With DFT (r2SCAN), we obtain for Ni$_2$CuS$_3$ in No. 43 a Bader partial charge averaged over Cu sites of 0.62 e, a Bader partial charge averaged over Ni sites of 0.68 e and a Bader partial charge averaged over S sites of -0.66 e.
With DFT (r2SCAN), we obtain for TiNa$_2$Se$_3$ in No. 11 an E_above_hull of 0.0 meV per atom, a cohesive energy of 3.75 eV atom⁻¹ and a ρ of 4.07 g/cm³.
With DFT (r2SCAN), we obtain for AlPd$_3$Mn in No. 63 a V/N of 15 Å^3/atom.
Calculations on Ga$_3$Mn$_4$Zr$_2$C$_3$ in No. 15 with DFT (r2SCAN) yield a largest sphere-integrated spin magnetic moment of 2.39 μB and a stabilization energy of the best altermagnetic state over the best competing magnetic state of -0.5 meV per magnetic atom.
With hybrid DFT (HSE06), we obtain for AgLaBaS$_3$ in No. 63 a theoretical smallest valence-to-conduction band separation at the same k-point of 2.96 eV and a bandgap calculated with spin–orbit coupling (SOC) of 2.66 eV.
With r2SCAN+rVV10, we obtain for AgAlTeS in Cc an electron DOS mass m$_{de}$ of 0.18 m_0, an effective density of states in the conduction band at 300 K of 2e+18 cm^-3, an energy difference between the first and second conduction bands of 0.39 eV, a m$_h$* of 0.67 m_0, a valence-band density-of-states effective mass of 0.85 m_0 and a N$_V$ (300 K) of 2e+19 cm^-3.
Calculations on Pb$_3$Na$_2$Br$_8$ in No. 12 with r2SCAN+rVV10 yield an electron effective mass along b of 0.36 m_0, an electron mass 3° off the c-axis of 0.44 m_0 and an electron eff. mass (3° off the (100) normal) of 1.7 m_0.
With DFT (r2SCAN), we obtain for Zn$_3$Sc$_3$O in No. 227 an absolute value of eQV_zz/h at the oxygen nucleus of 0.793 MHz and a frequency of the uppermost O NQR line of 0.238 MHz.